{"compound": "the reaction AlHBr* → AlH* + Br* on W(110)", "method": "RPBE//rev-vdW-DF2", "remark": "this method puts whole depositions too far uphill", "ΔrE for separately adsorbed species [eV]": 0.24}
{"compound": "H2* + Cl* → HCl* + H* over Mo(110) at an Cl precoverage of 5.3 per nm²", "system": "A = 1.12 nm²", "method": "r²SCAN+rVV10//rev-vdW-DF2", "remark": "not checked against measurements; the layer rearranges into a higher form than its reference, and a lower one may exist; an adsorbed state may be short-lived", "ΔrE for separately adsorbed species [eV]": 0.94}
{"compound": "elementary step cyclo[CCCH2CH2CCHCH2CH2]* + O* -> cyclo[CCCH2CH2CCCH2CH2]* + OH* on the Ir(211) surface", "method": "r²SCAN+rVV10//rev-vdW-DF2", "remark": "not checked against measurements", "ΔrE for separately adsorbed species [eV]": 0.26}
{"compound": "methylated amorphous SiO2 (a model of SiOCH), with 2.8 Si-CH3 and 1.4 OH per nm²", "system": "reaction O-H* + SiH3Cl → O-SiH2Cl* + H2, 1.45 nm² cell", "method": "r²SCAN+rVV10", "remark": "not checked against measurements; one patch of a glass that a learned potential made; the slab may have a lower form", "ΔE_rxn (separated reactants → adsorbed products) [eV]": -1.28, "ΔE_rxn (separated reactants → separated products) [eV]": -1.20, "byproduct desorption energy, E_des [eV]": 0.08}
{"compound": "bare Ru(0001) slab", "system": "reaction CH3S* → CH3* + S* at a full inhibitor layer of methanethiol (bound by MeSH → CH3S* + ½ H2; 6.3 per nm²), supercell area of 1.57 nm²", "method": "RPBE//r²SCAN+rVV10", "remark": "r2SCAN+rVV10 missed its lab check on layers' densities and losses; the products may lie far above their lowest places", "reaction energy before product desorption [eV]": 0.12}
{"compound": "reaction Ni(dmap)2* → Ni(CH3N(CH3)CH2C(CH3)O)(dmap)* + H* on Si-terminated NiSi2(111)", "system": "dmap: 1-dimethylamino-2-propoxide", "method": "optB88-vdW//rev-vdW-DF2", "remark": "this method puts whole depositions too far uphill", "ΔrE for separately adsorbed species [eV]": -1.55}
{"compound": "the reaction TiCl4* → TiCl3* + Cl* on Al-terminated Al3Ti(110)", "method": "r²SCAN+rVV10//rev-vdW-DF2", "remark": "this method puts whole depositions too far uphill; may include the slab's own magnetism", "ΔrE for separately adsorbed species [eV]": 0.31}
{"compound": "elementary step Co(PF3)4* → Co(PF3)3* + PF3* on CoAl(110) with mixed Al/Co termination", "method": "rev-vdW-DF2", "remark": "this method puts whole depositions too far uphill", "ΔrE for separately adsorbed species [eV]": -1.39}